Calculated properties

Task: estimate the DFT-HSE06 result for interstitial Cl in 2H-MoTe2 (P63/mmc) (remark: a lower state may be missing; this method missed its lab check).
Answer: (+1/-1) charge transition level above the VBM 0.31 eV and (+1/-1) charge transition level below the CBM 0.90 eV

Task: estimate the r²SCAN + harmonic transition-state theory result for migration of the B interstitial in tungsten (W) (Im3̄m) (B₂H₆/H₂ atmosphere at 1 bar per gas, treated as a dilute solid solution with no compound precipitation) (remark: this method missed its lab check on diffusivities).
Answer: log10 permeability in atoms/(m·s) at 100 °C -24.8, log10 permeability in atoms/(m·s) at 400 °C -1.4 and log10 permeability in atoms/(m·s) at 800 °C 9.5

Q: What does DFT-r2SCAN give for SiGe (F-43m) with In on 1.56% of the Ge sites (3.7×10²⁰ cm⁻³) (ordered alloy, periodic array of neutral dopants, at the undoped r2SCAN lattice, site symmetry -43m) (remark: not checked against measurements)?
A: The mean radius R1 of the first coordination shell of In is 2.514 angstrom, the displacement Δr of In relative to the host lattice site is 0.00 angstrom and the average bond length of the replaced host atom before doping is 2.402 angstrom.

Q: What does LAK on r²SCAN geometries give for an O atom (bonded to 4 In; 3.63 Å from the defect) at an O vacancy holding two H (charge +2; as one H on metal and a hydroxyl; the missing O was bonded to 4 In; nearest metals In at 2.1 Å, In at 2.5 Å, In at 2.8 Å, In at 2.9 Å and In at 3.5 Å) in In₂O₃ in the amorphous state (remark: such values missed their lab check; a learned potential made the glass)?
A: The ¹⁷O quadrupole coupling C_Q (eQV_zz/h) is -1.67 MHz.

Task: estimate the scalar-relativistic Hartree-Fock result for the H + Na system (two neutral atoms in free space) (lowest-lying state found, classical elastic scattering, repulsive part of the interaction, vs. relative kinetic energy) (remark: not checked against measurements).
Answer: elastic momentum-transfer cross section Qm at 100 eV 0.471 Å², elastic momentum-transfer cross section Qm at 300 eV 0.185 Å² and elastic momentum-transfer cross section Qm at 1000 eV 0.0526 Å²

Q: What does r²SCAN ΔSCF on HSE06 geometries give for an O atom (bonded to 1 Si at 1.61 Å, 1 In at 2.02 Å and 1 Zn at 2.30 Å; 2.6 Å from the defect's centre; 0.5 Å into the amorphous SiO2 from the interface) at an O vacancy with added F (charge +1; 2.1 Å into the amorphous SiO2 from the interface) in a stack of bilayer of a-SiO₂ on top of a-InGaZnO₄ (remark: atoms' shifts narrowly missed their lab check; one small model of the interface; includes a wider rearrangement of the stack; atoms move off their sites; includes this model's interface dipole)?
A: The ΔBE(O 1s) vs. the interior mean of defect-free amorphous InGaZnO₄ is 0.89 eV.

Q: What does r²SCAN+rVV10 give for initially bare TiN(100), after adsorbing 8.4 H per nm² (0.71 nm² cell) (remark: a rebuilt layer, which a real surface needn't reach)?
A: The mean net atomic charge (Bader) of added H with 1 N neighbours is 0.41 e and the average H–N distance for added H with 1 bonded N neighbours is 1.023 angstrom.

Q: What does r²SCAN-D4/SMD//B3LYP-D4 give for the HF-assisted hydrolysis of the Si–F bond in Si(OH)F₂-F in aqueous solution (associative attack at 1 molar etchant, with 3 more water molecules included explicitly) (remark: this method missed its lab check)?
A: The G(reactant complex) − G(separated reactants) at 25 °C is 19.7 kJ/mol, the Gibbs free energy at 25 °C of adduct intermediate Int1 referenced to the infinitely separated reactants is 8.1 kJ/mol, the ΔG(IM2) relative to isolated reactants (adduct, T = 25 °C) is 4.1 kJ/mol, the Gibbs free energy of the third transition state (Si–F cleavage with 3 H transfers) relative to the separated reactants at 25 °C is 34.1 kJ/mol and the ΔGPC relative to isolated reactants (T = 25 °C) is 14.7 kJ/mol.

Task: estimate the ωB97X-D3(BJ) result for gaseous SiCpCl⁻ (doublet, rearranged, anion of: chloro(cyclopentadienyl)silicon).
Answer: ZPE 2.289 eV

Task: estimate the rev-vdW-DF2 result for AlH₂Br_ads → AlHBr_ads + H_ads on aluminum-terminated Al₃Ta(110) (remark: this method puts whole depositions too far uphill).
Answer: reaction energy at infinite separation of the adsorbed species 0.70 eV

Q: What does DFT-r2SCAN give for oxygen interstitial near the heterointerface of an amorphous HfO₂ film on amorphous InGaZn₄O₇ (interface 1, depth 1.9 Å into a-HfO₂, CN(Hf) = 2 and CN(O) = 1 for charge +2, CN(Hf) = 4 for charge -2) (remark: one site in one model; a metastable level in HSE06; the glass itself may hold the carrier; the same calculation in HSE06 missed its lab check)?
A: The trap energy ET − EV for the 0/-1 transition, with respect to the a-InGaZn₄O₇ valence band is 1.05 eV and the trap energy ET − EV for the -1/-2 transition, with respect to the a-InGaZn₄O₇ valence band is 0.65 eV.

Task: estimate the DFT-HSE06 result for interstitial Cr in ZrO2 (P42/nmc) (remark: a lower state may be missing; a further charge may be stable; this method missed its lab check).
Answer: most positive stable charge 5 e and lowest stable defect charge state 0.00 e

Task: estimate the scalar-relativistic Hartree-Fock result for an isolated pair of neutral V and Re atoms (lowest electronic state found, relative to the separate atoms) (remark: not checked against measurements; lacks spin-orbit coupling, which matters here).
Answer: energy relative to the separated atoms at R = 1.6 Å 8.896 eV and energy relative to the separated atoms at R = 1.8 Å 4.720 eV

Q: What does transition-state theory on rev-vdW-DF2//r²SCAN+rVV10 (no better than guessing on published processes) give for the initial uptake of bis(ethylcyclopentadienyl)ruthenium after the inhibitor 2,2,6,6-tetramethyl-3,5-heptanedione (enol) (100 Pa; a layer with a one-molecule gap in each cell wherever it stays) on bare Cu(111) versus methylated amorphous SiO2 (a model of SiOCH), with 2.8 Si-CH3 and 1.4 OH per nm² (precursor at 10 Pa) (remark: this method missed its lab check on sticking probabilities; first steps on ideal surfaces, not a film's selectivity; one patch of a glass that a learned potential made; the limits are for a further step that takes 1 s or no time; the slab may have a lower form; this approach missed its lab check on selectivity; uptake on Cu(111) may be too high; uptake on SiOCH may be too high)?
A: The lower bound on log10 of the ratio of uptake rates, Cu(111) to SiOCH, at 150 °C is 12.1, the lower bound on log10 of the ratio of uptake rates, Cu(111) to SiOCH, at 250 °C is 11.2, the lower bound on log10 of the ratio of uptake rates, Cu(111) to SiOCH, at 350 °C is 8.9, the upper limit of log10(R_Cu(111)/R_SiOCH) for uptake at 150 °C is 17.2, the upper limit of log10(R_Cu(111)/R_SiOCH) for uptake at 250 °C is 13.0 and the upper limit of log10(R_Cu(111)/R_SiOCH) for uptake at 350 °C is 10.4.

Task: estimate the DFT-HSE06 result for a Ge interstitial defect (Geᵢ) in diamond cubic silicon (Fd3̄m) (minimum-energy configuration at every charge state).
Answer: thermodynamic transition level ε(+2/0) relative to the valence band maximum at a hydrostatic volumetric strain of -1.5% 0.595 eV, thermodynamic transition level ε(+2/0) relative to the valence band maximum at a hydrostatic volumetric strain of +1.5% 0.606 eV, charge transition level ε(+2/0) relative to the VBM at -2% biaxial strain in the (001) plane, most favorable defect orientation 0.473 eV, charge transition level ε(+2/0) relative to the VBM at +2% biaxial strain in the (001) plane, most favorable defect orientation 0.405 eV, (+2/0) charge transition level above the VBM at -1% strain under uniaxial stress along [110], most favorable defect orientation 0.502 eV and (+2/0) charge transition level above the VBM at +1% strain under uniaxial stress along [110], most favorable defect orientation 0.527 eV

Task: estimate the rev-vdW-DF2 result for a 6-atom Cu cluster on bare α-MoO3(010) (lowest form found, unreacted with the surface) (remark: the same calculation in r2SCAN+rVV10 missed its lab check; may include a change of the surface itself; an atom lies within the surface).
Answer: energy cost of splitting off one atom as an isolated adatom 0.51 eV